First-principles data

crystal & space group & system & theory & remark & formation energy E_f [eV] \\
\hline
hexagonal RaPdO3 & P63mc, No. 186 & neutral Pd vacancy, 30-atom supercell, referenced to the pure elements & HSE & doubtful: it includes the strain energy of another functional's geometry & 6.92 \\
tetragonal ZrPdIn5 & P4/mmm, No. 123 & neutral In interstitial, 28-atom supercell, referenced to the pure elements & AM05 & doubtful: it includes the strain energy of another functional's geometry & 1.61 \\
rhombohedral La8As3PS4 & R-3m, No. 166 & neutral As interstitial, 32-atom supercell, referenced to the pure elements & PET-OMat-S (machine-learned potential) & doubtful: a label or description may not fit the structure that was computed & 1.61 \\
cubic FeRhPdZn & F-43m, No. 216 & neutral Zn-on-Pd antisite, 32-atom supercell, referenced to the pure elements & GGA-PBEsol & - & 0.64 \\
rhombohedral Ti4WAl2C3 & R3m, No. 160 & neutral Al-on-W antisite, 40-atom supercell, referenced to the pure elements & GGA-PBEsol & - & 1.22 \\
orthorhombic PdNiIn4 & Fmmm, No. 69 & neutral Ni interstitial, 24-atom supercell, referenced to the pure elements & GGA-PBEsol & - & 0.24 \\
monoclinic TeSe2 & C2, No. 5 & neutral Se vacancy, Te-rich environment, 24 atoms per supercell & HSE06+D3(BJ) & doubtful: it includes the strain energy of another functional's geometry & 1.56 \\
tetragonal TaNi6In & P4/mmm, No. 123 & neutral In-on-Ta antisite, 32-atom supercell, referenced to the pure elements & PET-OMat-S (machine-learned potential) & - & 1.41 \\
Zr2GaN & R3m & neutral Ga vacancy, 28-atom cell, from the pure elements & r²SCAN+D3(BJ) & - & 3.10 \\
SrAu2AgZn2 & P-3m1 & neutral Sr vacancy, 36-atom cell, from the pure elements & r²SCAN & doubtful & 3.45 \\
trigonal InGaSeTe & P3m1, No. 156 & neutral Se vacancy (site 2 of 3), 36-atom supercell, referenced to the pure elements & r²SCAN & doubtful: it includes the strain energy of another functional's geometry & 3.27 \\
rhombohedral Hf3Zr3TaN8 & R-3m, No. 166 & neutral N vacancy (5-fold site), 30-atom supercell, referenced to the pure elements & r²SCAN & - & 3.48 \\
In2Ga2PAs3 & C2 & neutral Ga vacancy, 32-atom cell, from the pure elements & HSE & doubtful: it includes the strain energy of another functional's geometry & 4.49 \\
rhombohedral HfNb3WC5 & R3m, No. 160 & neutral C vacancy (site 4 of 5), 40-atom supercell, referenced to the pure elements & SevenNet-l3i5 (machine-learned potential) & - & -0.43 \\
trigonal NaCrSe2 & P-3m1, No. 164 & neutral Se vacancy, 36-atom supercell, referenced to the pure elements & GGA-PBEsol & - & 2.99 \\
rhombohedral SrRhZnIn & R3m, No. 160 & neutral In-on-Rh antisite, 32-atom supercell, referenced to the pure elements & r²SCAN & doubtful & 0.72 \\
tetragonal Ti2MoRu & P4/mmm, No. 123 & neutral Ti vacancy, 32-atom supercell, referenced to the pure elements & PET-OMat-S (machine-learned potential) & - & 3.71 \\
tetragonal MgAu2Bi & P4/mmm, No. 123 & neutral Bi vacancy, 32-atom supercell, referenced to the pure elements & GGA-PBEsol & doubtful & 0.69 \\
hexagonal LaNi3Cu2 & P6/mmm, No. 191 & neutral La interstitial, 36-atom supercell, referenced to the pure elements & WC & doubtful: it includes the strain energy of another functional's geometry & 0.46 \\
La4BiAs2Se & P2/m & neutral As-on-Se antisite, 32-atom cell, from the pure elements & HSE & doubtful: it includes the strain energy of another functional's geometry & 0.95 \\
tetragonal Pd4CuGaAs & P4/mmm, No. 123 & neutral He in an interstitial position, 28-atom supercell, referenced to the pure elements & r²SCAN & - & 1.39 \\
La8RuIrPt2 & P2/m & neutral Pt vacancy, 24-atom cell, from the pure elements & HSE & doubtful: it includes the strain energy of another functional's geometry & 2.86 \\
Ti3Ir2NiAl3 & P-62m & neutral Al-on-Ti antisite, 27-atom cell, from the pure elements & LDA & doubtful: it includes the strain energy of another functional's geometry & 0.48 \\
rhombohedral Nb2VWC3 & R3m, No. 160 & neutral Nb interstitial, 28-atom supercell, referenced to the pure elements & HSE & doubtful: it includes the strain energy of another functional's geometry & 3.71 \\
Pd2Te3 & P-3m1 & neutral Te interstitial, 30-atom cell, Te-rich & r²SCAN+rVV10 & - & 1.85 \\
monoclinic Hf3Si3N8 & C2, No. 5 & neutral Si vacancy (site 2 of 2), 28-atom supercell, referenced to the pure elements & BLYP & doubtful: it includes the strain energy of another functional's geometry & 8.04 \\
monoclinic Pb2SSe & Cm, No. 8 & neutral Pb vacancy (site 2 of 6), 36-atom supercell, referenced to the pure elements & PET-MAD-S 1.6 (machine-learned potential) & - & 1.63 \\
triclinic Ga7P2As3Sb2 & P1, No. 1 & neutral As vacancy (site 3 of 3), 28-atom supercell, referenced to the pure elements & HSE & doubtful: it includes the strain energy of another functional's geometry & 3.45 \\
trigonal TiSi2NbC4 & P3m1, No. 156 & neutral C vacancy (next to 3 Si and 1 Ti), 32-atom supercell, referenced to the pure elements & r²SCAN+rVV10 & - & 2.52 \\
tetragonal Ta4WRu3 & I4/mmm, No. 139 & neutral Ru vacancy (14-fold site), 32-atom supercell, referenced to the pure elements & GGA-PBEsol & - & 1.99 \\
MgLa2Si2 & P4/mbm & neutral Mg vacancy, 30-atom cell, from the pure elements & HSE & doubtful: it includes the strain energy of another functional's geometry & 1.94 \\
triclinic CaAl3Ge & P1, No. 1 & neutral Al-on-Ge antisite, 25-atom supercell, referenced to the pure elements & r²SCAN & doubtful: it includes the strain energy of another functional's geometry & 0.27 \\